DFT results

Crystal & Space group & System & Method & Remark & Result \\
\hline
TaMoCuAl8 & Cm & neutral Mo-on-Al antisite (next to 7 Al, 3 Cu and 2 Mo), 33-atom cell, from the pure elements & r²SCAN & - & E$_f$ 0.94 eV \\
Ba$_3$CaGa$_3$ & P6$_3$/mmc & neutral gallium interstitial, 42-site supercell, all Δμ = 0 relative to the elemental phases & mBEEF & doubtful: it includes the strain energy of another functional's geometry & E$_f$ 0.40 eV \\
Cu2ZnBr4 & I-42m & (101) surface, 14.9 Å film & HSE06 & - & calculated minimum direct band gap 3.130 eV \\
Ga$_2$CrAlO$_6$ & R3 & - & SevenNet-l3i5 (machine-learned potential) & - & elastic stiffness c44 90.24 GPa; max. Γ phonon freq. (computed cell) 659.2 cm^-1; Poisson's ratio (Hill) 0.296; polycrystalline P-wave velocity 7.871 km s⁻¹; polycrystalline transverse sound velocity 4.235 km s⁻¹; Debye temperature from elastic wave velocities 658.6 K \\
CaS$_2$O$_6$ & - & sodium substituting for calcium in a sheet, 1 of 4 replaced & r²SCAN & - & cell parameter a 5.647 Å; separation of the outermost nuclei along the surface normal 2.946 Å; ⟨d$_{NN}$⟩ (dopant site, 6-fold coordination) 2.422 Å; change in the in-plane area per atom -0.279 % \\
La$_2$AsTe & R3m & phosphorus substituting for tellurium, 1 of 13 replaced & HSE06 & doubtful: it includes the strain energy of another functional's geometry & ΔE$_{sub}$ 1.04 eV \\
Y$_2$RuPt$_3$Ga$_4$ & P$\bar{4}$m2 & - & optB86b-vdW & - & DOS within ~0.4 eV of E$_F$ 0.518 states/eV per atom \\
Sc2Te3 & P-1 & - & HSE06 & - & calculated maximum bandgap in the neighbourhood of the Fermi energy 0.857 eV; calculated E$_{gap}$ (HOMO-LUMO) 0.857 eV \\
ordered In$_{0.625}$Al$_{0.375}$As & Cm & zinc substituting for aluminum (site 2 of 3), 1 of 6 replaced & r²SCAN & - & cell parameter a 27.61 Å; b 4.178 Å; c lattice constant 7.284 Å; ⟨d$_{NN}$⟩ (dopant site, 4-fold coordination) 2.471 Å; volume change per atom -0.182 % \\
La$_3$Au$_8$Al$_3$ & P$\bar{1}$ & neutral lanthanum vacancy defect (8-fold site), calculated in a cell of 28 atoms & vdW-DF2 & - & DOS within ~0.4 eV of E$_F$ 0.521 states/eV per atom \\
AuGaSe$_2$ & Pna2$_1$ & (010)-oriented surface, 8.5 Å slab & HSE06 & - & specific surface energy 0.11 J/m² \\
IrCo & P$\bar{6}$m2 & (11$\bar{2}$0)-oriented surface, 4.0 Å slab & LDA & - & DOS within ~0.2 eV of E$_F$ 1.833 states/eV per atom; spin polarisation in the vicinity of the Fermi level -34.77 %; maximum local spin moment 1.721 μ_B \\